Computed values

| Crystal | Case | Functional | Remark | E_mix (reference: SbNbS4 and SbTaS4 sheets of the same type) [meV atom⁻¹] |
|---|---|---|---|---|
| ordered SbTa0.5Nb0.5S4 | sheet | HSE06 | doubtful: it includes the strain energy of another functional's geometry | 0.381 |